Computed values

According to r2SCAN meta-GGA, a nickel diarsenide contact to 3C-SiC (110) has a γ_int of 2.11 J/m^2.
According to r2SCAN+rVV10, the interface between platinum (111) and calcium zirconate (001) (remark: this method failed a lab check: a work of adhesion's change between two substrates) has a work of separation of 1.40 J/m^2, a min(W_sep, 2γ_metal) of 1.40 J/m^2 and a contact angle θ of 110 degrees.
At the HSE06 + spin-orbit coupling level, the junction between Hg0.1875Zn0.8125S0.25Se0.75 and germanium on a (110) Ge substrate (remark: this method failed a lab check: barrier for electrons) shows a band offset CBM(second layer) − CBM(first layer) of 0.189 eV.
At the HSE06 hybrid DFT level, Bi in place of Si at the interface of NiSi(100) on Si(111) (1.3×10¹⁴ per cm²) (remark: the contact is strongly strained; the reference site may not be converged; an idealized interface; the same calculation in r2SCAN failed its lab check) shows an energy change on moving the impurity from bulk silicon to the interface of -0.93 eV, an interface segregation energy with respect to a bulk-like site in NiSi of -1.40 eV and a partition energy in NiSi relative to Si of 0.46 eV.
According to r2SCAN+rVV10, a cubic tetrairon nitride (111)/rhombohedral KPrTe2 (0001) junction (remark: this method failed a lab check: work of separation) has a work of separation of 0.43 J/m^2.
According to r2SCAN+rVV10 with HSE06 band edges, the interface between ruthenium (0001) and bismuth oxide (−101) has a Schottky barrier to the conduction band of 1.27 eV.
According to r2SCAN with HSE06 band edges, crystalline VWN2 on a-HfSiO4, interfacial oxygen 7 nm⁻² (remark: a learned potential made the glass; doubtful) has a Schottky barrier to the valence band of 2.762 eV.
According to r2SCAN+rVV10 with HSE06 band edges, the interface between platinum (001) and rutile-structured titanium dioxide (101) has a Schottky barrier to the conduction band of 1.03 eV. In experiments on Pt on TiO2 (rutile), the Schottky barrier for electrons is 0.5 eV (n-type, in air).
According to r2SCAN+rVV10, the interface between CuZn (110) and V-terminated trivanadium silicide (111) has a work of separation of 3.71 J/m^2, a min(W_sep, 2γ_metal) of 3.23 J/m^2, a contact angle θ of 0 degrees and an interfacial spacing d of 1.69 Å.
According to r2SCAN+rVV10, I4/mcm SrS2(112) on R-3 Ba2BiSbO6(11-20) has a work of separation of 1.32 J/m^2, a shortest interatomic distance across the interface of 2.54 Å and an interface dipole of -0.15 eV.
According to r2SCAN+rVV10, Pnma PtGe(001) on I4/mmm Pr2O2Te(101) (remark: this method failed a lab check: work of separation) has a work of separation of 0.92 J/m^2.
According to r2SCAN+rVV10 with HSE06 band edges, the tetragonal zinc fluoride (101)/cubic chromium nitride (100) heterojunction has a band offset VBM(film) − VBM(substrate) of -4.28 eV and a band offset CBM(film) − CBM(substrate) of 0.26 eV.